Task: estimate the harmonic transition-state theory on r2SCAN+rVV10//rev-vdW-DF2 result for the reaction CH3CH2I* → C2H5* + I* on Mo(110) precovered with 5.3 Br per nm² (1.12 nm² cell) (remark: the same calculation in rev-vdW-DF2 missed its lab check on clean surfaces' barriers; the layer rearranges into a higher form than its reference, and a lower one may exist).
Answer: log10 of the forward rate constant in s⁻¹ at 200 °C 7.4, log10 of the forward rate constant in s⁻¹ at 300 °C 8.3, log10 of the forward rate constant in s⁻¹ at 400 °C 9.0 and log10 of the site-normalized backward rate constant in s⁻¹ at unit coverages, 300 °C -3.4

Task: estimate the LAK on r2SCAN geometries result for an In atom (bonded to 5 O; 3.25 Å from the defect) at an O vacancy holding one H (charge +1; as H on metal; the missing O was bonded to 2 In and 1 Zn; nearest metals Zn at 1.8 Å, In at 2.0 Å, In at 2.3 Å, In at 3.2 Å and Zn at 3.5 Å) in amorphous ternary oxide containing indium and zinc in a mole ratio of 1 to 2 (remark: such values missed their lab check, which had only other elements; a learned potential made the glass).
Answer: ¹¹⁵In nuclear quadrupole coupling constant (C_Q) 141 MHz

Task: estimate the r2SCAN on r2SCAN+rVV10 geometries result for the reaction Al-O + H2 → Al-H + H-O of one molecule with one Al-O bond in amorphous HfAl2O5 network (local geometry of one bond selected for a low transition state: length 1.8 Å, Al–O–Al angles involving it 120° and 131°, 4 O nearest neighbours at the attacked Al, 3 Al at the leaving O) (remark: the same calculation in r2SCAN+rVV10 missed its lab check on reaction energies; a learned potential made the glass; other bonds change too; the search is unsure in glasses with a metal; includes a lasting rearrangement of the glass).
Answer: energy of the product minus that of the free molecule plus the empty glass 0.74 eV

Task: estimate the r2SCAN+rVV10 result for Fe_{i} in 2H-MoSe2 (remark: a lower state may be missing).
Answer: number of unpaired electrons in the +2 charge state 4, number of unpaired electrons in the +1 charge state 3, number of unpaired electrons in the 0 charge state 2, number of unpaired electrons in the -1 charge state 1, on-site magnetic moment of Fe in the +2 charge state, integrated over the PAW sphere 3.35 μ_B and on-site magnetic moment of Fe in the +1 charge state, integrated over the PAW sphere 2.54 μ_B

Task: estimate the RPBE on r2SCAN+rVV10 geometries result for a shorted metal-ferroelectric-metal structure of Pca2_1 Hf0.5Zr0.5O2(001) with Ti-terminated TiB2(0001) as top and bottom electrodes (8 cation planes thick, ordered alloy, AlB2-type TiB2 strained to fit the film, abrupt single-domain model, polarization counted from cubic fluorite, polarized from bottom to top, with one O moved from the film's outermost layer into the electrode at the top interface, one per 79 Å², neutral cell) (remark: the same calculation in r2SCAN+rVV10 missed its lab check; includes a change in the film far from the defect).
Answer: energy cost of moving the O atom from the film into the electrode 6.40 eV

Q: What does harmonic transition-state theory on optB88-vdW//rev-vdW-DF2 give for MoP(PF3)2_ads → MoP(PF3)_ads + PF3_ads on Mo2N(001) (β phase, Mo/N surface termination) (remark: the same calculation in rev-vdW-DF2 missed its lab check on barriers; the barrier may be too low, as DFT didn't follow the whole path)?
A: The log10 of the forward rate constant in s⁻¹ at 200 °C is 1.7, the log10 of the forward rate constant in s⁻¹ at 300 °C is 3.7, the log10 of the forward rate constant in s⁻¹ at 400 °C is 5.1 and the log10 of the site-normalized backward rate constant in s⁻¹ at unit coverages, 300 °C is 3.3.

Task: estimate the PBE0-D3(BJ) on r2SCAN+rVV10 geometries result for the reaction Si-O + NH3 → Si-NH2 + H-O of one molecule with one Si-O bond in densified amorphous SiO2 (at one 1.64 Å bond picked for a low transition state, with the attacked Si bonded to 4 O, and the leaving O to 2 Si at an angle of 122° to the bond) (remark: not checked against measurements; the glass is a bond-switching model).
Answer: insertion energy of the intact molecule from the gas phase to a site beside the bond in the empty glass -0.36 eV

Q: What does transition-state theory on PBE0-D3(BJ) on r2SCAN+rVV10 geometries give for one H2O molecule in amorphous GeSe2 network (remark: not checked against measurements; a learned potential made the glass; may hold only below about 10^3 Pa; uncertain by an order of magnitude or more; a real film may be far more permeable; in some cells a lower path may be missing, or the top is approximate, as no saddle converged, or one of the path's saddles is unconfirmed, so the barrier may be too low)?
A: The decadic logarithm of the gas permeability coefficient in mol/(m s Pa), low-concentration limit, 25 °C, median of 5 model cells is -15.6.